Relaxed structures from a DFT study of interstitial H near the interface of SiO2 on the polar faces of 4H-SiC (model 3)

They can include metastable forms and reference structures, such as a clean host or a free molecule. Learned potentials proposed many of the starting structures, and made any amorphous part.

A periodic cell (C91H9O62Si119, net moment 1 μB), relaxed in HSE06:
281
Lattice="11.0972 0 0 -0.4268 11.089 0 -0.2774 0.1456 26.3739" pbc="T T T"
C 4.12 4.488 0.619
C 3.275 7.478 0.601
C 8.034 0.782 0.688
C 5.03 1.519 0.716
C 10.131 3.007 0.746
C 7.136 3.759 0.692
C 5.509 9.639 0.694
C 0.039 0.048 0.764
C 1.958 2.176 0.762
C 1.155 5.214 0.761
C 9.297 5.962 0.806
C 6.313 6.704 0.776
C 0.335 8.167 0.807
C 8.514 8.974 0.829
C 2.413 10.406 0.845
Si 9.773 1.258 1.292
Si 6.738 2.021 1.324
Si 3.714 2.744 1.252
Si 8.849 4.237 1.336
Si 5.848 4.975 1.317
Si 2.866 5.734 1.279
Si 5.012 7.934 1.315
Si 4.188 10.878 1.297
Si 0.728 3.491 1.354
Si -0.104 6.45 1.383
Si 8.03 7.199 1.362
Si 2.031 8.653 1.387
Si 10.231 9.44 1.422
Si 7.177 10.176 1.381
Si 1.627 0.538 1.636
C 9.732 1.269 3.213
C 6.73 2.015 3.211
C 3.724 2.754 3.177
C 0.749 3.492 3.244
C 8.856 4.23 3.228
C 5.86 4.973 3.205
C 2.887 5.724 3.189
C 8.018 7.209 3.244
C 5.011 7.934 3.21
C 4.17 10.881 3.209
C -0.096 6.453 3.264
C 2.042 8.659 3.272
C 10.18 9.419 3.296
C 7.168 10.155 3.252
C 1.617 0.536 3.425
Si 8.442 2.502 3.847
Si 5.439 3.248 3.829
Si 2.461 3.995 3.838
Si 7.578 5.468 3.847
Si 4.585 6.208 3.841
Si 6.303 0.291 3.857
Si 3.347 1.041 3.896
Si 0.313 1.786 3.917
Si 10.567 4.729 3.871
Si 1.613 6.937 3.881
Si 9.728 7.689 3.89
Si 6.725 8.425 3.858
Si 3.745 9.162 3.871
Si 8.882 10.645 3.883
Si 0.77 9.879 3.956
C 6.305 0.286 5.748
C 8.441 2.504 5.743
C 5.446 3.248 5.727
C 2.466 3.993 5.74
C 7.581 5.468 5.741
C 4.59 6.209 5.736
C 3.334 1.038 5.78
C 0.324 1.78 5.795
C 10.576 4.732 5.763
C 1.616 6.944 5.771
C 9.724 7.688 5.778
C 6.725 8.42 5.75
C 3.744 9.166 5.764
C 0.765 9.893 5.827
C 8.873 10.64 5.773
Si 1.615 0.546 6.412
Si 9.717 1.277 6.391
Si 6.727 2.014 6.356
Si 3.746 2.767 6.375
Si 0.762 3.507 6.392
Si 8.868 4.236 6.363
Si 5.869 4.976 6.355
Si 2.892 5.714 6.382
Si -0.091 6.458 6.395
Si 8.012 7.193 6.374
Si 5.018 7.928 6.378
Si 2.046 8.662 6.418
Si 10.148 9.407 6.42
Si 7.16 10.141 6.377
Si 4.176 10.886 6.39
C 6.726 2.011 8.236
C 8.877 4.24 8.243
C 5.867 4.977 8.24
C 1.611 0.547 8.304
C 9.722 1.272 8.264
C 3.739 2.765 8.255
C 0.767 3.506 8.279
C 2.888 5.717 8.271
C -0.084 6.468 8.284
C 8.019 7.195 8.256
C 5.015 7.925 8.265
C 2.041 8.667 8.305
C 10.15 9.412 8.309
C 7.162 10.132 8.263
C 4.168 10.884 8.27
Si 7.161 3.745 8.837
Si 10.994 0.05 8.936
Si 8.014 0.774 8.865
Si 5.008 1.529 8.875
Si 2.046 2.276 8.924
Si 10.152 2.995 8.878
Si 4.157 4.481 8.892
Si 1.186 5.232 8.917
Si 9.305 5.972 8.884
Si 6.313 6.705 8.871
Si 3.312 7.431 8.928
Si 8.449 8.907 8.925
Si 5.45 9.649 8.889
Si 2.463 10.395 8.922
Si 0.335 8.189 8.951
C 8.008 0.762 10.735
C 7.167 3.748 10.698
C 6.323 6.708 10.746
C -0.11 0.059 10.844
C 4.998 1.528 10.756
C 2.05 2.283 10.83
C 10.154 2.985 10.755
C 4.149 4.483 10.783
C 1.181 5.236 10.815
C 9.324 5.977 10.767
C 3.303 7.426 10.835
C 8.46 8.897 10.836
C 5.447 9.643 10.771
C 2.46 10.4 10.815
C 0.342 8.204 10.869
Si 6.726 2.014 11.279
Si 8.886 4.24 11.307
Si 5.879 4.979 11.303
Si 1.611 0.554 11.44
Si 9.671 1.287 11.428
Si 0.743 3.51 11.412
Si 8.028 7.151 11.436
Si 5.028 7.912 11.39
Si 7.159 10.131 11.387
Si 4.177 10.885 11.393
Si 3.766 2.773 11.471
Si 2.876 5.696 11.478
Si -0.081 6.473 11.465
Si 2.055 8.691 11.495
Si 10.154 9.432 11.517
C 6.721 1.994 13.087
C 8.914 4.252 13.127
C 5.861 4.985 13.116
C 1.612 0.589 13.322
C 0.714 3.518 13.291
C 5.034 7.877 13.262
C 7.146 10.106 13.26
C 4.198 10.881 13.275
C 9.615 1.3 13.352
C 3.802 2.78 13.448
C 2.87 5.675 13.435
C -0.056 6.487 13.383
C 8.033 7.102 13.36
C 2.088 8.722 13.429
C 10.161 9.459 13.476
Si 6.332 0.331 13.77
Si 0.244 1.796 13.838
Si 6.747 8.347 13.838
Si 3.367 1.022 13.917
Si 8.287 2.654 13.851
Si 5.656 3.299 13.88
Si 10.518 4.76 13.887
Si 7.541 5.261 13.871
Si 4.639 6.135 13.859
Si 2.394 3.911 14.037
Si 1.656 6.996 14.036
Si 9.719 7.682 14.011
Si 3.864 9.159 13.96
Si 8.783 10.659 13.995
Si 0.813 9.994 14.067
C 7.168 3.728 15.093
O 6.463 0.557 15.384
O 0.096 1.868 15.449
O 3.427 0.839 15.539
O 10.212 4.831 15.517
O 4.862 5.93 15.469
H 9.7 7.652 15.492
O 6.716 8.245 15.461
O 4.24 9.136 15.59
O 8.466 10.672 15.628
O 2.055 3.633 15.668
O 1.775 7.2 15.673
O 1.019 10.247 15.711
H 7.171 3.722 16.177
Si 7.12 11.095 16.448
Si 1.019 2.648 16.512
Si 5.562 8.735 16.482
Si 2.401 0.169 16.592
Si 10.521 4.883 17.101
Si 4.716 6.039 17.064
Si 1.869 6.758 17.226
O 1.708 1.449 17.329
O 6.308 9.941 17.266
O 7.923 1.183 17.467
O 0.013 3.431 17.506
O 0.596 5.873 17.496
O 3.183 5.877 17.481
O 5.225 7.523 17.494
O 5.506 4.85 17.794
O 2.718 10.534 17.815
O 9.338 5.486 18.033
O 1.835 7.846 18.422
Si 7.614 1.657 18.957
O 7.042 3.165 18.99
Si 5.734 4.09 19.197
O 10.528 7.632 19.439
Si 2.589 10.527 19.428
Si 9.637 6.261 19.453
O 4.48 3.165 19.631
H 8.504 9.703 19.584
O 6.54 0.678 19.686
Si 0.927 8.209 19.726
O 9.004 1.605 19.785
O 1.17 9.82 19.842
O 3.842 9.613 19.92
O 8.186 6.682 20.006
O 3.072 0.933 20.066
O 6.005 5.206 20.33
O 10.413 5.166 20.375
O 5.883 7.855 20.516
Si 3.856 2.174 20.762
Si 6.785 6.543 20.784
Si 4.787 8.928 21.038
O 1.379 7.618 21.175
Si 6.289 0.594 21.294
Si 9.063 1.672 21.392
O 5.035 1.531 21.669
O 5.597 10.152 21.741
O 2.939 3.049 21.756
O 9.444 3.161 21.836
Si 10.367 4.477 21.833
O 10.122 0.633 22.015
O 7.61 1.231 21.978
O 2.808 5.697 22.105
O 3.826 8.13 22.051
Si 2.486 7.273 22.306
O 0.713 4.138 22.442
O 7.126 6.365 22.36
Si 2.312 4.25 22.629
O 9.648 5.526 22.805
O 8.767 9.618 23.286
Si 8.257 5.979 23.436
Si 9.506 11.049 23.463
O 2.037 7.593 23.867
O -0.123 11.039 24.134
O 2.716 4.181 24.211
O 8.665 7.261 24.308
Si 8.073 8.727 24.443
O 9.022 0.811 24.479
O 7.753 4.907 24.505
O 6.467 8.623 24.545
O 5.277 4.112 24.632
O 7.151 2.424 24.685
O 3.975 9.097 24.706
O 5.957 11.101 24.693
O 4.082 6.391 24.779
Si 3.918 4.81 25.124
Si 3.18 7.721 25.065
Si 7.592 0.985 25.21
Si 6.758 3.869 25.213
Si 5.394 9.668 25.215
Si 0.825 0.394 25.585
O 1.367 1.963 25.737
O 8.557 9.403 25.819
O 1.746 10.552 25.812
H 4.76 1.648 25.992
H 9.888 3.175 26.023
H 0.823 5.352 26.037
H 9.05 6.126 26.092
H 6.054 6.851 26.056
H 0.056 8.324 26.084

A periodic cell (C91H9O62Si119, charge -1), relaxed in HSE06:
281
Lattice="11.0972 0 0 -0.4268 11.089 0 -0.2774 0.1456 26.3739" pbc="T T T"
C 4.123 4.488 0.601
C 3.277 7.478 0.584
C 8.038 0.775 0.681
C 5.033 1.517 0.709
C 10.131 3.005 0.741
C 7.137 3.752 0.692
C 5.509 9.634 0.688
C 0.041 0.046 0.757
C 1.958 2.175 0.753
C 1.155 5.214 0.753
C 9.298 5.96 0.809
C 6.314 6.7 0.773
C 0.336 8.166 0.801
C 8.514 8.965 0.831
C 2.415 10.406 0.841
Si 3.717 2.746 1.236
Si 9.774 1.255 1.283
Si 6.743 2.015 1.315
Si 0.729 3.491 1.345
Si 8.849 4.235 1.331
Si 5.848 4.971 1.306
Si 2.87 5.736 1.261
Si 5.009 7.931 1.304
Si 4.191 10.876 1.288
Si -0.102 6.45 1.376
Si 8.029 7.195 1.363
Si 2.035 8.65 1.374
Si 10.232 9.439 1.415
Si 7.178 10.171 1.373
Si 1.628 0.537 1.627
C 9.733 1.271 3.207
C 6.732 2.015 3.205
C 3.726 2.757 3.167
C 0.75 3.495 3.236
C 8.857 4.232 3.225
C 5.861 4.974 3.198
C 2.888 5.727 3.178
C 8.018 7.21 3.244
C 5.012 7.936 3.203
C 7.17 10.156 3.247
C 4.173 10.883 3.204
C -0.094 6.456 3.259
C 2.044 8.662 3.264
C 10.181 9.422 3.292
C 1.618 0.54 3.418
Si 8.443 2.504 3.841
Si 5.44 3.251 3.82
Si 2.463 3.999 3.828
Si 7.578 5.47 3.842
Si 4.586 6.211 3.832
Si 6.305 0.292 3.851
Si 3.349 1.045 3.887
Si 0.315 1.79 3.91
Si 10.568 4.732 3.865
Si 1.616 6.941 3.872
Si 9.729 7.693 3.885
Si 6.725 8.427 3.853
Si 3.747 9.164 3.864
Si 0.773 9.882 3.948
Si 8.883 10.648 3.877
C 6.307 0.293 5.742
C 8.443 2.511 5.738
C 5.448 3.255 5.719
C 2.468 4 5.731
C 7.582 5.474 5.737
C 4.591 6.216 5.729
C 6.726 8.428 5.746
C 3.335 1.045 5.772
C 0.325 1.788 5.788
C 10.577 4.739 5.757
C 1.617 6.951 5.764
C 9.725 7.695 5.774
C 3.744 9.173 5.758
C 0.766 9.9 5.82
C 8.874 10.646 5.768
Si 5.87 4.984 6.349
Si 1.616 0.553 6.405
Si 9.718 1.284 6.386
Si 6.729 2.022 6.351
Si 3.747 2.775 6.368
Si 0.763 3.515 6.385
Si 8.868 4.243 6.359
Si 2.892 5.721 6.376
Si -0.09 6.465 6.39
Si 8.012 7.201 6.371
Si 5.019 7.936 6.373
Si 2.046 8.669 6.412
Si 10.149 9.415 6.416
Si 7.162 10.148 6.374
Si 4.178 10.893 6.383
C 6.728 2.022 8.23
C 3.74 2.777 8.247
C 8.876 4.252 8.239
C 5.867 4.99 8.232
C 1.611 0.558 8.295
C 9.723 1.282 8.258
C 0.768 3.518 8.271
C 2.888 5.728 8.264
C -0.084 6.479 8.277
C 8.019 7.207 8.252
C 5.016 7.937 8.259
C 2.041 8.678 8.298
C 10.151 9.423 8.305
C 7.164 10.144 8.259
C 4.171 10.894 8.261
Si 7.157 3.759 8.834
Si 10.996 0.061 8.934
Si 8.016 0.786 8.865
Si 5.011 1.541 8.868
Si 2.048 2.287 8.916
Si 10.153 3.006 8.873
Si 4.158 4.495 8.888
Si 1.186 5.245 8.913
Si 9.306 5.985 8.881
Si 6.314 6.716 8.87
Si 3.313 7.443 8.923
Si 8.45 8.92 8.926
Si 5.453 9.661 8.887
Si 2.466 10.408 8.914
Si 0.335 8.199 8.95
C 8.011 0.778 10.735
C 5.002 1.544 10.745
C 10.153 3 10.747
C 7.157 3.767 10.692
C 6.322 6.724 10.744
C -0.108 0.073 10.841
C 2.053 2.298 10.816
C 4.147 4.502 10.777
C 1.179 5.252 10.807
C 9.323 5.994 10.76
C 3.305 7.443 10.824
C 8.462 8.914 10.837
C 5.452 9.658 10.768
C 2.466 10.419 10.8
C 0.342 8.217 10.867
Si 6.727 2.032 11.278
Si 8.878 4.256 11.292
Si 5.872 5 11.314
Si 1.616 0.57 11.433
Si 9.675 1.304 11.433
Si 0.746 3.524 11.405
Si 8.028 7.167 11.438
Si 5.028 7.926 11.393
Si 7.162 10.149 11.395
Si 4.183 10.904 11.388
Si 3.769 2.789 11.461
Si 2.873 5.717 11.476
Si -0.083 6.485 11.473
Si 2.059 8.713 11.483
Si 10.157 9.447 11.524
C 6.723 2.016 13.082
C 8.898 4.268 13.099
C 5.847 5.017 13.133
C 1.62 0.607 13.306
C 0.72 3.531 13.276
C 5.033 7.897 13.262
C 7.151 10.127 13.27
C 4.21 10.907 13.265
C 9.624 1.323 13.359
C 3.807 2.8 13.423
C 2.857 5.702 13.421
C -0.063 6.493 13.396
C 8.031 7.122 13.357
C 2.095 8.752 13.393
C 10.166 9.477 13.482
Si 6.341 0.358 13.785
Si 0.261 1.813 13.842
Si 8.286 2.678 13.849
Si 6.744 8.365 13.846
Si 3.374 1.043 13.904
Si 5.654 3.32 13.879
Si 10.504 4.749 13.873
Si 7.54 5.279 13.869
Si 4.611 6.165 13.886
Si 2.405 3.935 14.017
Si 1.653 7.04 14.039
Si 9.717 7.696 14.018
Si 3.867 9.186 13.951
Si 8.791 10.682 14.009
Si 0.829 10.014 14.063
C 7.165 3.749 15.09
O 6.502 0.616 15.394
O 3.456 0.858 15.517
O 0.163 1.878 15.453
O 10.116 4.661 15.47
O 4.723 5.981 15.507
H 9.683 7.66 15.498
O 6.712 8.254 15.466
O 2.127 3.638 15.64
O 1.803 7.37 15.633
O 4.264 9.195 15.567
O 8.481 10.718 15.641
O 1.055 10.272 15.694
H 7.178 3.749 16.174
Si 1.113 2.651 16.507
Si 5.563 8.777 16.486
Si 7.143 11.144 16.479
Si 2.461 0.162 16.596
Si 10.502 4.818 17.038
O 0.459 5.971 17.146
Si 4.551 6.149 17.109
Si 1.67 6.979 17.224
O 1.783 1.45 17.326
O 6.324 9.977 17.258
O 7.952 1.193 17.542
O 0.16 3.465 17.506
O 5.201 7.586 17.501
O 3.024 6.152 17.577
O 5.31 4.928 17.824
O 2.809 10.526 17.781
O 9.286 5.197 18.015
O 1.405 8.096 18.323
O 6.926 3.203 18.907
Si 7.566 1.725 19.006
Si 5.629 4.13 19.186
Si 2.739 10.477 19.413
Si 9.573 5.886 19.487
O -0.417 6.979 19.504
O 4.405 3.189 19.623
O 6.529 0.712 19.739
Si 0.537 8.389 19.795
O 4.063 9.579 19.757
O 8.912 1.78 19.909
H 10.389 9.193 19.862
O 3.248 0.905 20.03
O 8.139 6.47 19.971
O 1.437 9.845 20.02
O 10.103 4.64 20.403
O 5.898 5.186 20.374
O 5.946 7.833 20.61
Si 3.868 2.181 20.773
Si 6.777 6.468 20.809
Si 4.783 8.888 21.014
Si 6.236 0.572 21.34
O 1.151 7.731 21.259
Si 8.995 1.627 21.509
O 5.061 1.609 21.719
O 2.922 3.056 21.749
O 5.494 10.142 21.79
Si 10.286 4.291 21.949
O 3.717 8.116 21.941
O 10.092 0.542 21.982
O 7.575 1.093 22.074
O 2.638 5.73 22.078
O 9.357 3.005 22.243
Si 2.325 7.331 22.244
O 7.142 6.279 22.383
O 0.672 4.016 22.489
Si 2.264 4.253 22.606
O 9.689 5.503 22.821
O 8.782 9.563 23.297
Si 8.29 5.937 23.445
Si 9.515 10.996 23.447
O 2.013 7.614 23.871
O -0.116 11.023 24.126
O 2.729 4.194 24.184
O 8.664 7.222 24.332
Si 8.079 8.689 24.45
O 9.034 0.761 24.478
O 7.805 4.87 24.535
O 5.298 4.125 24.628
O 6.473 8.6 24.56
O 7.149 2.403 24.692
O 3.98 9.097 24.688
O 5.961 11.085 24.695
O 4.091 6.4 24.766
Si 3.171 7.722 25.025
Si 3.925 4.817 25.093
Si 7.605 0.963 25.195
Si 6.772 3.854 25.21
Si 5.396 9.654 25.203
Si 0.826 0.392 25.571
O 1.363 1.964 25.73
O 8.566 9.376 25.823
O 1.75 10.557 25.81
H 4.767 1.643 25.985
H 9.886 3.176 26.018
H 0.821 5.354 26.029
H 9.046 6.127 26.094
H 6.058 6.849 26.053
H 0.058 8.322 26.079
